Computed values

lanthanum indium oxide (space group No. 194), point defect Ba_La, substitution level 1/6 by r2SCAN+D3(BJ)-ATM => net spin moment of the cell 1 μB, largest spin moment on one atom 0.075 μB
Ag2ZnF5 (space group Cmcm), (110) surface, 8.0 Å film by SevenNet-0 (machine-learned potential) => surface energy 0.13 J/m²
ilmenite-type nickel titanium oxide, point defect Ir_Ni, substitution level 1/8 by HSE06 => theoretical widest gap near the Fermi level 2.319 eV, theoretical gap between filled and empty levels 0.000 eV, net spin moment of the cell 13 μB, largest spin moment on one atom 1.715 μB
Hf₃Rh₂NiInAl₂ (space group No. 8), point defect V_Rh[0], pure-element reservoirs, 27-atom supercell by PBEsol => formation energy 3.03 eV
Ca₂ZnNAs (100) (space group No. 11), thickness t = 19.0 Å by HSE06 => electron affinity 1.49 eV
KTlO₂ (112̄0) (space group No. 166), thickness t = 6.9 Å by LDA => electron affinity 3.44 eV
Sc4ZnS2 (space group P21/m) by PBEsol => density of states within about 0.4 eV of the Fermi level 0.666 states/eV per atom
Hf₅Pd₃ (space group No. 123), point defect Au_Pd (site 1 of 2), substitution level 1/12 by HLE17 (remark: doubtful: the average over energy may be far from the value at the Fermi level itself, and can even change the other way) => density of states within about 0.4 eV of the Fermi level 0.861 states/eV per atom
Sr₂Zr₃O₈ (110) (space group No. 12), thickness t = 16.9 Å by r2SCAN+D3(BJ) => theoretical band gap 4.26 eV
Ca₄PtAu (001) (space group No. 15), thickness t = 10.9 Å by vdW-DF3-opt2 => work function 3.13 eV
FrCuO (space group No. 63), point defect F_O, F doping level: 12.5% by r2SCAN+rVV10 => theoretical widest gap near the Fermi level 0.643 eV, theoretical gap between filled and empty levels 0.000 eV
Ti2In3Al3 (space group Pmmm) by r2SCAN => volume 18.2 Å³ per atom
Tl₂HgSnSe₄ (space group No. 121), point defect Cu_Hg, substitution level 1/4 by r2SCAN => lattice constant a 8.093 Å, lattice constant c 6.921 Å, mean distance from the doped site to its 4 nearest neighbours 2.504 Å, change in volume per atom -2.283 %
Zn2SiGeP4 (space group I-4), neutral P-on-Zn antisite (site 1 of 2), 40-atom cell by r2SCAN => theoretical widest gap near the Fermi level 0.773 eV, theoretical gap between filled and empty levels 0.000 eV
ordered WS₁.₅Te₀.₅ (space group No. 10), 2D form, 1L by rVV10 (remark: doubtful) => hole mass (harmonic mean over directions) 3.398 m_e
MnCo₅ (110) (space group No. 123), thickness t = 10.3 Å by r2SCAN (remark: doubtful: it includes the strain energy of another functional's geometry) => surface energy 1.84 J/m²
CuNiIrS₄ (space group No. 74), point defect Mn_Ni, substitution level 1/4 by optB88-vdW => density of states within about 0.4 eV of the Fermi level 0.473 states/eV per atom, spin polarisation near the Fermi level -2.34 %, net spin moment of the cell 2.641 μB, largest spin moment on one atom 2.551 μB
Hf5Al11 (space group P4mm), neutral Al vacancy (site 4 of 7), 32-atom cell by r2SCAN => mean outward shift of the defect site's first shell of neighbours -0.016 Å, largest shift of a host atom 0.067 Å
WRuO4 (space group Cmmm), (100) surface, 13.5 Å film by r2SCAN => theoretical band gap 0.00 eV
Ba₂Sr₂Pd (space group No. 123), point defect V_Pd[0], 30 atoms/cell by HISS => density of states within about 0.4 eV of the Fermi level 0.750 states/eV per atom
NbAu₂ (space group No. 191), point defect Mg_Au, substitution level 1/18 by r2SCAN => density of states within about 0.4 eV of the Fermi level 0.428 states/eV per atom
CrAl4 (space group I4/m), (110) surface, 9.1 Å film by PBEsol+DMFT => largest lasting moment of a d shell in the paramagnet 1.139 μB, largest instantaneous moment of a d shell 2.259 μB, mass enhancement of the quasiparticles 1.982
W₃SnS₄Se₄ (space group No. 6), point defect Cl_S (site 1 of 4), substitution level 1/8 by r2SCAN+D3(BJ) => substitution energy 0.97 eV
ErSeI (space group Pmmn), sheet, 1 layer by rVV10 (remark: not the ground state) => net magnetic moment 0.99 μB per atom
K₄ZnSb₂ (112̄0) (space group No. 166), thickness t = 8.9 Å by HSE12 => ionization potential 3.41 eV
MgScGa (101̄0) (space group No. 194), thickness t = 16.4 Å by HSE06 => density of states within about 0.2 eV of the Fermi level 0.537 states/eV per atom
SrCu3O4 (space group Pm-3n), neutral Cu vacancy, 32-atom cell, from the pure elements by vdW-DF-cx (remark: doubtful: it includes the strain energy of another functional's geometry) => formation energy 1.43 eV
Y₂ScIrGa₃SnGe (space group No. 6) by HSE06 => theoretical band gap 0.00 eV
Zr3SSe4Te (space group P3m1), neutral Te-on-Se antisite (site 3 of 4), 36-atom cell by r2SCAN => density of states within about 0.4 eV of the Fermi level 0.154 states/eV per atom
NiAl₁₂ (001) (space group No. 204), thickness t = 7.5 Å by HSE06 => theoretical band gap 0.00 eV
HfTi5C3 (space group C2/m), neutral Hf vacancy, 36-atom cell, from the pure elements by r2SCAN+D3(BJ)-ATM => formation energy 5.06 eV
ordered Ta₀.₅Nb₀.₅MoS₃.₅Se₀.₅ (space group No. 8) by r2SCAN+D3(BJ) => theoretical band gap 0.00 eV